Computed values

With transition-state theory on HSE06-D3(BJ)//r2SCAN+rVV10, we obtain for the reaction [C5H7O2]* + Mo(cht)(CO)3 → [C5H7O2]Mo(cht)(CO)2* + CO (Mo(cht)(CO)3 = tricarbonyl(cycloheptatriene)molybdenum) at a full inhibitor layer of acetylacetone (enol) (bound by Hacac + NH2* → C5H7O2* + NH3; 3.4 per nm²) on a-Si3N4 with 4.3 NH2/nm² and 4.3 NH/nm² (A = 1.16 nm², P = 10 Pa) (remark: not checked against measurements; an unconfirmed saddle; its edge-sharing tetrahedra may be unusually reactive; one patch of a glass that a learned potential made; the slab has a lower form; with estimated vibrations) a log₁₀ of the net reaction rate per surface site (s⁻¹) at 150 °C, side reactions ignored of -11.3, a log₁₀ of the net reaction rate per surface site (s⁻¹) at 250 °C, side reactions ignored of -9.3 and a log₁₀ of the net reaction rate per surface site (s⁻¹) at 350 °C, side reactions ignored of -7.9.

Calculations on the reaction O-H* + MoCl5 → O-MoCl4* + HCl at a full inhibitor layer of butanethiol (bound by BuSH + OH* → C4H9S* + H2O; 3.3 per nm²) on amorphous HfO2 with 6.7 OH per nm² (1.19 nm² cell, gas at 10 Pa) with transition-state theory on r2SCAN+rVV10 (remark: not checked against measurements; from a constrained structure, not a true saddle; one patch of a glass that a learned potential made; the products lie above the transition state; with estimated vibrations) yield a log₁₀ of the net reaction rate per surface site (s⁻¹) at 250 °C, side reactions ignored of -3.1, a log₁₀ of the net reaction rate per surface site (s⁻¹) at 400 °C, side reactions ignored of -2.5 and a log₁₀ of the net reaction rate per surface site (s⁻¹) at 550 °C, side reactions ignored of -2.4.

Calculations on the reaction O-H* + Ru(EtCp)2 → O-Ru(EtCp)* + EtCpH (Ru(EtCp)2 = bis(ethylcyclopentadienyl)ruthenium) at a full inhibitor layer of acetic acid (bound by AcOH + OH* → C2H3O2* + H2O; 3.4 per nm²) on amorphous SiO2 surface bearing 4.1 OH groups per nm² (A = 1.45 nm², P = 10 Pa) with transition-state theory on HSE06-D3(BJ)//r2SCAN+rVV10 (remark: not checked against measurements; one patch of a glass that a learned potential made; the slab has a lower form; with estimated vibrations) yield a log₁₀ of the net reaction rate per surface site (s⁻¹) at 150 °C, side reactions ignored of -32.2, a log₁₀ of the net reaction rate per surface site (s⁻¹) at 250 °C, side reactions ignored of -26.7 and a log₁₀ of the net reaction rate per surface site (s⁻¹) at 350 °C, side reactions ignored of -22.9.

With transition-state theory on optB88-vdW//r2SCAN+rVV10, we obtain for the reaction Ru(dmbd)(CO)3 → C9H9O3Ru* + H* (by C-H scission; Ru(dmbd)(CO)3 = tricarbonyl(2,3-dimethylbutadiene)ruthenium) at a full inhibitor layer of aniline (bound by aniline → C6H6N* + ½ H2; 1.9 per nm²) on bare Ru(0001) (1.57 nm² cell, gas at 10 Pa) (remark: not checked against measurements; an unconfirmed saddle; other bonds change too; with estimated vibrations) a log₁₀ of the net reaction rate per surface site (s⁻¹) at 150 °C, side reactions ignored of 4.2, a log₁₀ of the net reaction rate per surface site (s⁻¹) at 250 °C, side reactions ignored of 4.1 and a log₁₀ of the net reaction rate per surface site (s⁻¹) at 350 °C, side reactions ignored of 4.1.

Calculations on the reaction aniline → NHPh* + H* (by N-H scission) on bare Cu(110) surface (A = 1.08 nm², P = 10 Pa) with transition-state theory on r2SCAN+rVV10 (remark: this method missed its lab check on sticking probabilities; assumes that the H is carried off) yield a log₁₀ of the net reaction rate per surface site (s⁻¹) at 150 °C, side reactions ignored of 1.5, a log₁₀ of the net reaction rate per surface site (s⁻¹) at 250 °C, side reactions ignored of 3.6, a log₁₀ of the net reaction rate per surface site (s⁻¹) at 350 °C, side reactions ignored of 4.1 and a log₁₀ of the net reaction rate per surface site (s⁻¹) at 450 °C, side reactions ignored of 3.8.

Calculations on the reaction O-H* + MoCl5 → O-MoCl4* + HCl at a full inhibitor layer of butanethiol (bound by BuSH + OH* → C4H9S* + H2O; 3.0 per nm²) on hydroxylated monoclinic ZrO2(-111), with 4.5 bridging OH per nm² (1.33 nm² cell, gas at 10 Pa) with transition-state theory on HSE06-D3(BJ)//r2SCAN+rVV10 (remark: not checked against measurements; from a constrained structure, not a true saddle; with estimated vibrations) yield a log₁₀ of the net reaction rate per surface site (s⁻¹) at 250 °C, side reactions ignored of -3.1, a log₁₀ of the net reaction rate per surface site (s⁻¹) at 400 °C, side reactions ignored of 0.6 and a log₁₀ of the net reaction rate per surface site (s⁻¹) at 550 °C, side reactions ignored of 2.9.

With transition-state theory on rev-vdW-DF2//r2SCAN+rVV10, we obtain for the reaction [C6H6N]* + MoOF4 → F* + [C6H6N]MoOF3* at a full inhibitor layer of aniline (bound by aniline → C6H6N* + ½ H2; 4.5 per nm²) on clean TiN(100) surface (A = 1.78 nm², P = 10 Pa) (remark: not checked against measurements; from a constrained structure, not a true saddle; in the adsorbed product the ligand only bridges to the surface; other bonds change too; the adsorbed precursor is ionized, so this holds only at about one per cell; the top may be a constrained point on the way into the layer; with estimated vibrations) a log₁₀ of the net reaction rate per surface site (s⁻¹) at 250 °C, side reactions ignored of -10.6, a log₁₀ of the net reaction rate per surface site (s⁻¹) at 400 °C, side reactions ignored of -8.2 and a log₁₀ of the net reaction rate per surface site (s⁻¹) at 550 °C, side reactions ignored of -6.8.

Calculations on the reaction O-H* + Ru(dmpd)2 → O-Ru(dmpd)* + Hdmpd (Ru(dmpd)2 = bis(2,4-dimethylpentadienyl)ruthenium) on amorphous Ta2O5 with 4.7 OH per nm² (1.27 nm² cell, gas at 10 Pa) with transition-state theory on optB88-vdW//r2SCAN+rVV10 (remark: r2SCAN+rVV10 missed its lab check on sticking probabilities; a higher saddle may lie on the way; an upper limit; one patch of a glass that a learned potential made; the slab has a lower form) yield a log₁₀ of the net reaction rate per surface site (s⁻¹) at 150 °C, side reactions ignored of 3.6, a log₁₀ of the net reaction rate per surface site (s⁻¹) at 250 °C, side reactions ignored of 4.1, a log₁₀ of the net reaction rate per surface site (s⁻¹) at 350 °C, side reactions ignored of 4.1 and a log₁₀ of the net reaction rate per surface site (s⁻¹) at 450 °C, side reactions ignored of 4.0.

With transition-state theory on r2SCAN+rVV10, we obtain for the reaction HfCpCl3 → C5H4Cl3Hf* + H* (by C-H scission; HfCpCl3 = trichloro(cyclopentadienyl)hafnium) on bare Pt(111) surface (A = 1.07 nm², P = 10 Pa) (remark: this method missed its lab check on sticking probabilities; assumes that the H is carried off; its electronic state is in doubt; with estimated vibrations) a log₁₀ of the net reaction rate per surface site (s⁻¹) at 150 °C, side reactions ignored of 4.1, a log₁₀ of the net reaction rate per surface site (s⁻¹) at 250 °C, side reactions ignored of 4.1, a log₁₀ of the net reaction rate per surface site (s⁻¹) at 350 °C, side reactions ignored of 4.1 and a log₁₀ of the net reaction rate per surface site (s⁻¹) at 450 °C, side reactions ignored of 4.0.

With transition-state theory on r2SCAN+rVV10, we obtain for the reaction O-H* + MoCl5 → O-MoCl4* + HCl at a full inhibitor layer of (dimethylamino)trimethylsilane (bound by SiMe3(NMe2) + H* → SiC3H9* + C2H7N; 2.7 per nm²) on amorphous Al2O3 with 7.2 OH per nm² (1.11 nm² cell, gas at 10 Pa) (remark: not checked against measurements; one patch of a glass that a learned potential made; the slab has a lower form; with estimated vibrations) a log₁₀ of the net reaction rate per surface site (s⁻¹) at 250 °C, side reactions ignored of -5.7, a log₁₀ of the net reaction rate per surface site (s⁻¹) at 400 °C, side reactions ignored of -4.7 and a log₁₀ of the net reaction rate per surface site (s⁻¹) at 550 °C, side reactions ignored of -4.0.

With transition-state theory on rev-vdW-DF2//r2SCAN+rVV10, we obtain for the reaction C4H9* + NH3 → C4H10 + NH2* at a full inhibitor layer of butanethiol (bound by BuSH → C4H9* + S* + ½ H2; 2.7 per nm²) on bare W(110) surface (A = 1.48 nm², P = 10 Pa) (remark: r2SCAN+rVV10 missed its lab check on layers' densities and losses; includes a rearrangement of the surface; the loss may only thin the layer) a log₁₀ of the net reaction rate per surface site (s⁻¹) at 150 °C, side reactions ignored of -5.9, a log₁₀ of the net reaction rate per surface site (s⁻¹) at 250 °C, side reactions ignored of -4.4, a log₁₀ of the net reaction rate per surface site (s⁻¹) at 350 °C, side reactions ignored of -3.4 and a log₁₀ of the net reaction rate per surface site (s⁻¹) at 450 °C, side reactions ignored of -2.7.

With transition-state theory on rev-vdW-DF2//r2SCAN+rVV10, we obtain for the reaction MoO2Cl2 → MoOCl2* + O* at a full inhibitor layer of (dimethylamino)trimethylsilane (bound by SiMe3(NMe2) → SiC5H14N* + ½ H2; 2.0 per nm²), less one molecule per cell, on bare Co(0001) (1.47 nm² cell, gas at 10 Pa) (remark: not checked against measurements; the product can fall back, so it assumes a further step that takes 1 s; with estimated vibrations) a log₁₀ of the net reaction rate per surface site (s⁻¹) at 250 °C, side reactions ignored of -4.9, a log₁₀ of the net reaction rate per surface site (s⁻¹) at 400 °C, side reactions ignored of -3.8 and a log₁₀ of the net reaction rate per surface site (s⁻¹) at 550 °C, side reactions ignored of -3.1.